formula	symmetry	case	functional	remark	result
tetragonal Hf$_{4}$CuP	P4/mcc	r2SCAN structure	DFT (PBEsol)	-	ρλ along the a axis at constant λ 18.2 ×10⁻¹⁶ Ω m²; (ρ₀λ)_c, constant mean free path 12.2 ×10⁻¹⁶ Ω m²; ρλ product (constant mean free path, from the direction-averaged conductivity) 15.7 ×10⁻¹⁶ Ω m²
substitutional Y on the Hf site at the 90° head-to-tail (011) domain wall of orthorhombic Pca2_1 Hf$_{0.5}$Zr$_{0.5}$O$_{2}$	-	a twin that exchanges b and c, by the operation (a,c,b), cations ordered in planes that alternate along a, charge -1, defect at (0, 0, 0) of the non-polar parent's cell, one defect per 75 Å² of wall, wall moving with oxygen staying in its cation tetrahedron	LDA on r²SCAN+rVV10 geometries	not checked against measurements	domain-wall propagation barrier in the absence of the defect, at equal wall area 0.088 eV
bond scission of adsorbed CH$_{3}$NHC that gives CH$_{3}$NC* and H* on ruthenium (0001)	-	-	r²SCAN+rVV10//rev-vdW-DF2	not checked against measurements	energy of reaction with all species adsorbed separately 0.13 eV
germanium (Ge)	-	germanium self-interstitial (Ge$_{i}$), at the measured lattice, charge +1, spin 1/2, about Cs symmetry, nucleus: Ge with 6 Ge at 2.47 to 2.88 Å, part of the defect, 2.49 Å from the atom with the most spin	HSE06 hybrid DFT	this charge is never the stable one; the isotropic part lacks core polarization	germanium-73 hyperfine tensor eigenvalue closest to zero -6.03 MHz; intermediate-magnitude principal value of the ⁷³Ge hyperfine tensor 8.27 MHz; ⁷³Ge principal hyperfine coupling constant (largest in magnitude) 9.50 MHz
F⁻-induced Si–Ge bond scission in the SiGe model cluster SiH(GeH$_{3}$)F-GeH$_{3}$ in water	-	3 further explicit waters, etchant at 1 mol/L, associative path	PBE0-D3(BJ)/SMD//B3LYP-D4	this method missed its lab check; the change with temperature is unreliable; ωB97M-V's barriers for Ge and SiGe are far above those from measured etch rates	log10(k$_{Eyring}$/s⁻¹) per bond at 80 °C with 1 mol/L etchant 3.8
gas-phase reaction Ga(CF3)Cl2 → GaCl2 + CF3	-	-	a collision-limit estimate on CCSD(T)//PBE0-D3(BJ)	not checked against measurements	log10(k∞,max/s⁻¹) at 200 °C -12.9; log10(k∞,max/s⁻¹) at 300 °C -7.5; log10(k∞,max/s⁻¹) at 400 °C -3.7
Sr5Sn3	I4/mcm	r2SCAN structure	HSE06 + Boltzmann transport with a constant relaxation time	the same calculation in r2SCAN missed its lab check on Hall coefficients for a constant mean free path; the structure isn't fully relaxed; its Fermi surface is small, so slight doping could change this greatly; a component's sign depends on the scattering that is assumed	normal Hall coefficient at 295 K (low field along a, negative for n-type conduction) -1310 ×10⁻¹⁰ m³/C; weak-field ordinary Hall constant at 295 K for a c-axis field (positive if hole-like) -1390 ×10⁻¹⁰ m³/C; 295 K ordinary Hall coeff. (low field, avg. over directions, − for electrons, + for holes) -1330 ×10⁻¹⁰ m³/C
cubic Li$_{2}$IrIn	F$\bar{4}$3m	r2SCAN structure	r2SCAN meta-GGA	-	ballistic conductance per unit area across the (001) plane 0.663 ×10¹⁵ S/m²; ballistic conductance per unit area across the (110) plane 0.640 ×10¹⁵ S/m²; ballistic conductance per unit area across the (111) plane 0.635 ×10¹⁵ S/m²
tetragonal Mg$_{2}$Ir$_{5}$AlB$_{2}$	P4/mbm	r2SCAN structure	r²SCAN+SOC	-	average Fermi velocity 6.03 ×10⁵ m/s
gaseous GaCl2(PH3)	-	name: dichloro(phosphine)gallium	ωB97X-D3(BJ)	-	r(Ga-Cl) (center to ligand) 2.194 Å; Ga–P distance 2.519 Å; Cl–Ga–Cl valence angle 114 degrees; smallest angle between Ga–Cl and Ga–P bonds at the same Ga atom 93 degrees; maximum Cl-Ga-P angle 94 degrees
Ag adatom on bare AlN(10$\bar{1}$0)	-	-	transition-state theory on rev-vdW-DF2 with r²SCAN+rVV10's prefactor	the same calculation in r2SCAN+rVV10 missed its lab check on barriers	rate constant k$_{hop}$(25 °C) per path, easiest direction 2e+08 s⁻¹; rate constant k$_{hop}$(100 °C) per path, easiest direction 1.3e+09 s⁻¹; rate constant k$_{hop}$(250 °C) per path, easiest direction 1.1e+10 s⁻¹; rate constant k$_{hop}$(400 °C) per path, easiest direction 3.4e+10 s⁻¹
molybdenite (molybdenum(IV) sulfide)	P6$_{3}$/mmc	carbon interstitial (C$_{i}$)	HSE06 hybrid DFT	a lower state may be missing; this method missed its lab check on levels	zero-phonon line for hole capture in charge state -1 0.75 eV; relaxation energy E$_{rel}$ (hole capture, initial charge -1) 0.57 eV; average phonon energy for hole capture in charge state -1 27 meV; S (Huang–Rhys, lower bound) for h⁺ capture at q = -1 20.9; classical NMP hole-capture barrier (initial charge state -1) 0.01 eV
Si(001)-(2×1) with no spectator adsorbates around the reaction site	-	reaction CH3* + H* → CH4(g) (recombinative desorption) at facing atoms of two dimer rows (Si-CH3 and Si-H), 2.36 nm² cell	rev-vdW-DF2//r²SCAN+rVV10	not checked against measurements; a bare dimer is flat rather than buckled in some state; a state with two lone dangling bonds may have a lower, spin-polarized form	E$_{rxn}$ to fully separated products 1.26 eV; surface reaction energy excluding product desorption 1.36 eV; energy required to desorb the gaseous product -0.10 eV
Zr2Al3	Fdd2	r2SCAN structure, axes c < a < b	LAK	-	ρλ along the a axis at constant λ 22.1 ×10⁻¹⁶ Ω m²; (ρ₀λ)_b, constant mean free path 27.7 ×10⁻¹⁶ Ω m²; (ρ₀λ)_c, constant mean free path 14.0 ×10⁻¹⁶ Ω m²; ρλ product (constant mean free path, from the direction-averaged conductivity) 19.7 ×10⁻¹⁶ Ω m²
amorphous MoO$_{3}$ with 4.1 × 10¹⁴ OH/cm² (model of Mo native oxide)	-	reaction O-[C3H9Si]* + Hf(NMe2)4 → O-Hf(NMe2)3* + [C3H9Si]NMe2 (Hf(NMe2)4 = tetrakis(dimethylamido)hafnium) at a full inhibitor layer of (dimethylamino)trimethylsilane (bound by SiMe3(NMe2) + H* → SiC3H9* + C2H7N; 2.7 per nm²), less one molecule per cell,, 1.46 nm² cell	optB88-vdW//r²SCAN+rVV10	not checked against measurements; a structure isn't fully relaxed; may be too low, as electrons probably enter the slab's coarsely sampled conduction band; one patch of a glass that a learned potential made	E(separated products) − E(separated reactants) -0.39 eV
titanium silicate model compound Si(OH)$_{3}$-OTi(OH)$_{3}$ undergoing Si–O rupture through acidic hydrolysis with H$_{3}$O⁺ in aqueous medium	-	3 further explicit waters, etchant at 1 mol/L, associative path	ωB97M-V/C-PCM//B3LYP-D4	this method missed its lab check; in ωB97M-V/SMD it lies below a neighboring minimum, so is no barrier from that side; includes the metal's uptake of water; the metal may hold too few waters; forms with a further bridge, which can be much lower, were left out	free energy of the hydrogen-transfer transition state TS2 with respect to the isolated reactants at 25 °C 54.2 kJ mol⁻¹
3-layer stack of BN in Ab Bc Ca stacking	-	sites lettered from the bottom, anions in capitals	optB86b-vdW	not checked against measurements	out-of-plane distance between the interfacial atomic planes of layers 1 and 2 from the bottom 3.259 Å; out-of-plane distance between the interfacial atomic planes of layers 2 and 3 from the bottom 3.259 Å
unimolecular decomposition of NH$_{2}$OH(g) to HONH(g) and H(g)	-	parent molecule: hydroxylamine	B2GP-PLYP-D3(BJ)//ωB97X-D3(BJ)	not checked against measurements	BDE at 0 K 3.48 eV
aqueous cleavage of the Si-Si bond of SiH2-SiH2 in the ring SiH2(SiH2)4 (a cluster model of amorphous silicon) by F⁻	-	3 further explicit waters, etchant at 1 mol/L, an alternative to the lowest path found, associative path	DLPNO-CCSD(T)/CBS//B3LYP-D4 plus ωB97M-V/SMD solvation	this method missed its lab check; rough, as a constrained structure stands in for a saddle	Gibbs energy of activation at 25 °C taken as the largest increase from the reactants or any preceding minimum 96.2 kJ mol⁻¹
VAl3	I4/mmm	(110) surface, outer planes as cut: AlV/Al2/AlV/Al2 at depths of 0.0/1.3/2.7/4.0 Å, axes: 3.8 × 3.8 × 8.3 Å	optB88-vdW//rev-vdW-DF2	not checked against measurements	work function 4.57 eV
Pd grown pseudomorphically on V(100)	-	-	RPBE	the same calculation in r2SCAN+rVV10 missed its lab check on wetting; the slab's magnetism may be an artefact	−E$_{ads}$ per atom for the first monolayer, relative to free atoms (positive = bound) 4.30 eV; energy per atom for the first ML to go subsurface, under the outermost substrate layer 1.04 eV
bond scission of adsorbed CHNH that gives CNH* and H* on cobalt (0001)	-	-	RPBE//rev-vdW-DF2	-	activation energy from the adsorbed reactant 0.72 eV
fluorinated α-Al2O3(0001), with 5.1 terminal F and 5.1 bridging F per nm²	-	surface Al atom (bonded to 5 O and F; 3.2 Å below the surface's top heavy atom; one of 14 alike)	PBEsol ΔSCF on r²SCAN+rVV10 geometries	its lab check passed, but had no case like this	XPS chemical shift of Al 2p3/2 from the substrate component -0.11 eV
NO/m-HfO$_{2}$($\bar{1}$11) (clean surface)	-	coverage 0.76 per nm², intact	r²SCAN+rVV10	not checked against measurements	E$_{slab}$+ads − E$_{slab}$ − E$_{ads}$,free -0.58 eV